First-principles data

Compound & Space group & Method & Remark & E$_{form}$ [eV/atom] \\
\hline
Zr2PtSiGe & I4/m & r²SCAN+SOC & - & -1.0 \\
ZrPdSn & Pnma & DFT (PBEsol) & - & -0.7 \\
tetragonal Ta-Ni-Co compound TaNiCo$_{2}$ & P4/mmm & SOGGA11 & doubtful: it includes the strain energy of another functional's geometry & -0.2 \\
tetragonal Sc-Ta-Mn compound Sc$_{2}$TaMn$_{3}$ & P4/mmm & MACE-MPA-0 (machine-learned potential) & - & 0.0 \\
tetragonal Mg-Pt compound MgPt$_{8}$ & I4/mmm & DFT-LDA & doubtful: it includes the strain energy of another functional's geometry & -0.2 \\
Cu2ScAlO4 & R-3m & MS-B86bl & doubtful: it includes the strain energy of another functional's geometry & -2.0 \\
Pb3Zn3SeTe5 & P3m1 & DFT (r2SCAN) & - & -0.4 \\
CaRuSi3 & Cmmm & optB86b-vdW & doubtful: it includes the strain energy of another functional's geometry & -0.4 \\